Formula & Symmetry & Method & Result \\
\hline
cubic ScZrIrCu & F$\bar{4}$3m & r²SCAN & electrons per atom (filled shells, Cu 3d) 9.7; band centre from the Fermi level (filled shells, Cu 3d) -3.37 eV \\
tetragonal Na$_2$BiSbSe$_4$ & I$\bar{4}$m2 & r2SCAN+rVV10 & electrons per atom (filled shells, Bi 6s) 1.9; band centre from the valence band top (filled shells, Bi 6s) -10.79 eV; electrons per atom (filled shells, Bi 6p) 2.3; electrons per atom (filled shells, Sb 5s) 1.9; band centre from the valence band top (filled shells, Sb 5s) -8.71 eV; electrons per atom (filled shells, Sb 5p) 2.4 \\
LaCuAsO & P4/nmm & r²SCAN & electrons per atom (filled shells, La 5d) 1.4; band centre from the Fermi level (filled shells, La 5d) -3.83 eV; electrons per atom (filled shells, La 4f) 0.2; band centre from the Fermi level (filled shells, La 4f) -2.80 eV; electrons per atom (filled shells, Cu 3d) 9.7; band centre from the Fermi level (filled shells, Cu 3d) -3.15 eV \\
tetragonal Rh$_2$CrGe & I4/mmm & r²SCAN & electrons per atom (filled shells, Rh 4d) 8.4; band centre from the Fermi level (filled shells, Rh 4d) -3.11 eV; electrons per atom (filled shells, Cr 3d) 4.9; band centre from the Fermi level (filled shells, Cr 3d) -2.30 eV; electrons per atom (filled shells, Ge 4s) 1.4; band centre from the Fermi level (filled shells, Ge 4s) -9.79 eV \\
monoclinic AuZn$_2$Ga & P2$_1$/m & r²SCAN & electrons per atom (filled shells, Ga 4p) 2.7; band centre from the Fermi level (filled shells, Ga 4p) -3.87 eV \\
monoclinic C$_6$H$_2$KN$_3$O$_7$ & P2$_1$/m & r2SCAN+rVV10 & electrons per atom (filled shells, N 2p) 1.8; band centre from the valence band top (filled shells, N 2p) -7.92 eV; electrons per atom (filled shells, H 1s) 0.6; band centre from the valence band top (filled shells, H 1s) -6.12 eV \\
trigonal Ti3MnC2As2 & P3m1, no. 156 & r²SCAN & electrons per atom (filled shells, Ti 3d) 2.9; band centre from the Fermi level (filled shells, Ti 3d) -2.70 eV; electrons per atom (filled shells, Mn 3d) 5.7; band centre from the Fermi level (filled shells, Mn 3d) -2.87 eV; electrons per atom (filled shells, C 2p) 3.4; band centre from the Fermi level (filled shells, C 2p) -3.65 eV \\
BaAu2GeTe2Se2 & C2 & r2SCAN+rVV10 & electrons per atom (filled shells, Ge 4p) 2.3; electrons per atom (filled shells, Te 5s) 1.8; band centre from the valence band top (filled shells, Te 5s) -11.43 eV; electrons per atom (filled shells, Te 5p) 4.5; band centre from the valence band top (filled shells, Te 5p) -2.90 eV; electrons per atom (filled shells, Se 4p) 4.7 \\
C14H14O7Zn & P21 & r2SCAN+rVV10 & electrons per atom (filled shells, O 2p) 4.8; band centre from the valence band top (filled shells, O 2p) -4.58 eV \\
hexagonal ScCo$_6$Sn$_6$ & P6/mmm & r²SCAN & electrons per atom (filled shells, Sn 5p) 2.9; band centre from the Fermi level (filled shells, Sn 5p) -3.92 eV \\
cubic lithium tetrafluoroantimonate & P2$_1$3 & r²SCAN & electrons per atom (filled shells, Sb 5s) 1.6; band centre from the valence band top (filled shells, Sb 5s) -4.81 eV; electrons per atom (filled shells, Sb 5p) 1.2; band centre from the valence band top (filled shells, Sb 5p) -3.57 eV; electrons per atom (filled shells, F 2p) 5.7; band centre from the valence band top (filled shells, F 2p) -3.02 eV \\
tetragonal SrSmAlO$_4$ & I4mm & r²SCAN & electrons per atom (filled shells, Sm 5d) 1.3; band centre from the valence band top (filled shells, Sm 5d) -2.25 eV; electrons per atom (filled shells, Al 3p) 0.6; band centre from the valence band top (filled shells, Al 3p) -3.58 eV; electrons per atom (filled shells, O 2p) 5.1; band centre from the valence band top (filled shells, O 2p) -1.83 eV \\